* EuSi2/GaSb(110) stack: DFT-r2SCAN interface energy 0.08 J/m²
* TiFe2 on 4H-SiC(0001): DFT-r2SCAN interface energy 1.65 J/m²
* PdSn4/ZnSe(110) stack: DFT-r2SCAN interface energy 0.65 J/m²
* Au/AlGaAs2(001) stack: DFT-r2SCAN interface energy 0.48 J/m²
* CoPt3 on 4H-SiC(0001): DFT-r2SCAN interface energy -0.54 J/m²
* PtSn4/ZnO(000-1) stack: DFT-r2SCAN interface energy 1.06 J/m²
* W/CdZnTe2(110) stack: DFT-r2SCAN interface energy 2.09 J/m²
* Ni on AlSb(001): DFT-r2SCAN interface energy 0.25 J/m²
* Fe3Pt/ZnO(0001) stack: DFT-r2SCAN interface energy 1.66 J/m²
* MoN/CdTe(110) stack: DFT-r2SCAN interface energy 0.60 J/m²
* Lu/AlN(0001) stack: DFT-r2SCAN interface energy 0.30 J/m²
* EuSi2/3C-SiC(001) stack: DFT-r2SCAN interface energy 1.40 J/m²
* VZn3/AlGaN2(000-1) stack: DFT-r2SCAN interface energy 0.79 J/m²
* Pd2Si on InAlAs2(001): DFT-r2SCAN interface energy 1.00 J/m²
* ZrGe/InAlAs2(001) stack: DFT-r2SCAN interface energy 0.37 J/m²
* TaN/GaN(0001) stack: DFT-r2SCAN interface energy -0.19 J/m²
* Yb/Cd2SeTe(001) stack: DFT-r2SCAN interface energy -3.44 J/m²
* NbPt2/H-terminated diamond(001) stack: DFT-r2SCAN interface energy 2.34 J/m²
* MgEr/GaN(10-10) stack: DFT-r2SCAN interface energy -1.03 J/m²
* LaPt2/InGaP2(110) stack: DFT-r2SCAN interface energy 0.17 J/m²
* YAu on Ga2AsSb(001): DFT-r2SCAN interface energy -0.61 J/m²
* TaN/ZnTe(110) stack: DFT-r2SCAN interface energy 0.82 J/m²
* TaN/BAs(001) stack: DFT-r2SCAN interface energy 0.58 J/m²
* Yb3Si5 on 4H-SiC(0001): DFT-r2SCAN interface energy 1.86 J/m²